DFT-r2SCAN predicts that the (001) surface of Au$_{5}$GaMg in P4/mmm, #123 (terminated by a half layer of Ga, with 2 Au beneath) has a γ$_{surf}$ of 0.84 J/m2.
DFT-r2SCAN predicts that the (0001) surface of Co$_{2}$Ni$_{7}$ in P$\bar{3}$1m, #162 (terminated by 3 Ni, with Co$_{2}$Ni beneath) has a γ$_{surf}$ of 2.03 J/m2.
DFT-r2SCAN gives the (10$\bar{1}$4) surface of ilmenite-type zinc metagermanate in R$\bar{3}$, #148 (O-terminated, with 2 O beneath) a γ$_{surf}$ of 1.16 J/m2.
DFT-r2SCAN gives the (110) surface of podlesnoite (BaC$_{2}$Ca$_{2}$F$_{2}$O$_{6}$) (terminated by a half layer of Ba, with 2 O beneath) a γ$_{surf}$ of 0.54 J/m2.
DFT-r2SCAN predicts that the (100) surface of LaOs4B4 in P42/n (ending in B over B and Os) has a γ$_{surf}$ of 2.42 J/m2.
DFT-r2SCAN gives the (011) surface of orthorhombic yttrium molybdate in Pbcn, #60 (terminated by O (out of 3 O), with O, MoO, O, O, O, 2 O (out of 3 O) and O beneath) a γ$_{surf}$ of 0.59 J/m2.
DFT-r2SCAN predicts that the (110) surface of Ni$_{2}$Sc$_{2}$Sn in P4/mbm, #127 (terminated by a half layer of Sn, with Sc beneath) has a γ$_{surf}$ of 1.59 J/m2.
r2SCAN+rVV10 gives the (210) surface of rock-salt calcium telluride (CaTe-terminated, with CaTe beneath) a γ$_{surf}$ of 0.67 J/m2.
r2SCAN+rVV10 predicts that the (10-1) surface of Sn2S3 in P21/m (ending in SnS over S) has a γ$_{surf}$ of 0.18 J/m2.
r2SCAN+U predicts that the (100) surface of SrFe3(P2O7)2 in P21/c (ending in half a plane of FeO2 over O) has a γ$_{surf}$ of 0.89 J/m2.
r2SCAN+rVV10 predicts that the (011) surface of KSb2Se4 in P-1 (ending in Se over Se and K) has a γ$_{surf}$ of 0.27 J/m2.
DFT-r2SCAN gives the (011) surface of Ag2W2O7 in P-1 (ending in Ag over O) a γ$_{surf}$ of 0.45 J/m2.
DFT-r2SCAN gives the (001) surface of LaCo2Ge2 in I4/mmm (ending in half a plane of La over Ge) a γ$_{surf}$ of 1.27 J/m2.
DFT-r2SCAN predicts that the (10$\bar{1}$0) surface of LaPPd in P6$_{3}$/mmc, #194 (terminated by a half layer of La, with PdP beneath) has a γ$_{surf}$ of 1.50 J/m2.
DFT-r2SCAN predicts that the (110) surface of Ge$_{3}$Mo$_{5}$ in I4/mcm, #140 (terminated by a half layer of Ge, with 2 Mo beneath) has a γ$_{surf}$ of 1.72 J/m2.
r2SCAN+rVV10 gives the (001) surface of AgC2N3 in Pnma (ending in N over CN and AgC) a γ$_{surf}$ of 0.23 J/m2.
DFT-r2SCAN predicts that the (110) surface of CdPr in Pm$\bar{3}$m, #221 (CdPr-terminated, with CdPr beneath) has a γ$_{surf}$ of 0.86 J/m2.
DFT-r2SCAN gives the (110) surface of cubic double perovskite GaO$_{6}$SbSr$_{2}$ (terminated by a half layer of O, with Sr$_{2}$GaSbO$_{2}$ beneath) a γ$_{surf}$ of 1.54 J/m2.
DFT-r2SCAN predicts that the (210) surface of GeIrNb in Pnma, #62 (Ge-terminated, with Nb beneath) has a γ$_{surf}$ of 1.94 J/m2.
DFT-r2SCAN gives the (100) surface of MgSb$_{2}$O$_{6}$ (magnesium antimonate) in P4$_{2}$/mnm, #136 (terminated by 3 O, with MgSb$_{2}$ beneath) a γ$_{surf}$ of 1.47 J/m2.
r2SCAN+U gives the (10$\bar{1}$) surface of RbMnF$_{4}$·H$_{2}$O in C2/c, #15 (H-terminated, with HO beneath) a γ$_{surf}$ of 0.23 J/m2.
DFT-r2SCAN predicts that the (010) surface of GePd$_{3}$ in Cmcm, #63 (Pd-terminated, with 2 Pd beneath) has a γ$_{surf}$ of 1.39 J/m2.
DFT-r2SCAN predicts that the (001) surface of CeCo4B4-type B$_{4}$Rh$_{4}$Y (terminated by a half layer of Y, with Rh$_{2}$B$_{2}$ beneath) has a γ$_{surf}$ of 1.78 J/m2.
r2SCAN+rVV10 gives the (010) surface of stibioclaudetite (AsO$_{3}$Sb) (AsO-terminated, with SbO beneath) a γ$_{surf}$ of 0.20 J/m2.
DFT-r2SCAN gives the (0001) surface of Al$_{2}$Co$_{2}$Si in P$\bar{3}$m1, #164 (Al-terminated, with Co beneath) a γ$_{surf}$ of 1.99 J/m2.
DFT-r2SCAN gives the (100) surface of RuSnTe in P2$_{1}$/c, #14 (Te-terminated, with Ru beneath) a γ$_{surf}$ of 1.02 J/m2.
DFT-r2SCAN gives the (001) surface of BiGaPd$_{2}$Zr$_{2}$ in I$\bar{4}$2d, #122 (terminated by a half layer of Pd, with Zr beneath) a γ$_{surf}$ of 1.61 J/m2.
DFT-r2SCAN gives the (111) surface of Ba$_{3}$Ge$_{5}$ in Cmcm, #63 (Ba-terminated, with Ba and BaGe$_{2}$ beneath) a γ$_{surf}$ of 0.54 J/m2.
r2SCAN+U gives the (100) surface of double perovskite Ba$_{2}$MoNiO$_{6}$ (terminated by a half layer of Ba, with O beneath) a γ$_{surf}$ of 1.23 J/m2.
DFT-r2SCAN gives the (001) surface of Nb4RhPt3 in C2/m (ending in half a plane of Pt over Nb, Pt, Nb and Rh) a γ$_{surf}$ of 2.66 J/m2.
DFT-r2SCAN predicts that the (001) surface of Ba2MgSi2O7 in C2/c (ending in Ba over O) has a γ$_{surf}$ of 1.23 J/m2.
DFT-r2SCAN gives the (100) surface of BaCrS$_{2}$ in P4/nmm, #129 (BaCrS$_{2}$-terminated, with BaCrS$_{2}$ beneath) a γ$_{surf}$ of 0.65 J/m2.